Simulation summary

Crystal  Space group  System  Functional  Mean electron effective mass [electron masses]
hexagonal delafossite CuO₂Sc  -  -  LDA+U  1.12
BaPbHfSnO6  P4mm  1 + 1 superlattice  DFT (PBEsol)  0.42
HfO₈Sn₂Zr  P-1  (1,1) superlattice  mBJ  0.51
ScInB2O6  R-3  1 + 1 superlattice  DFT (PBEsol)  0.68